Calculated properties

We ran RPBE//rev-vdW-DF2 on the reaction Ir(EtCp)(cod)* + O* → Ir(cyclo[CCH2CH2CHCHCH2CH2CH])(EtCp)* + OH* on Ir(111) precovered with 5.0 O per nm² (1.61 nm² cell, cod: 1,5-cyclooctadiene) (remark: a lower path, on which other bonds change too, may exist; only an estimate, as no saddle converged) and found that its activation barrier from reactants adsorbed at infinite separation is 1.74 eV.